When dissociation of adsorbed COH into adsorbed CO and an adsorbed H atom on Ni-terminated δ-Ni2Si(100) (axes b < a < c) is calculated with harmonic transition-state theory on RPBE//rev-vdW-DF2, the log10(k_1/s⁻¹), forward step, T = 200 °C is 9.0, the log10(k_1/s⁻¹), forward step, T = 300 °C is 9.7, the log10(k_1/s⁻¹), forward step, T = 400 °C is 10.2 and the log10(k_rev/s⁻¹) at 300 °C, per site at unit coverages is -7.1.